Calculated properties

Q: What does r²SCAN give for the (100) O'3-sodium nickelate surface (t$_{film}$ = 7.5 Å) (remark: doubtful: the cell's symmetry or starting geometry may have kept it from a lower structure)?
A: The mean nearest-neighbour distance is 1.941 Å, the film thickness measured between the outermost atomic centers is 7.274 Å and the smallest interatomic separation is 1.820 Å.

Q: What does PBEsol give for the (11-20) surface of Al5N2P2As (space group R3m) (5.4 Å film)?
A: The mean nearest-neighbour distance is 2.104 Å, the film thickness measured between the outermost atomic centers is 4.693 Å and the smallest interatomic separation is 1.817 Å.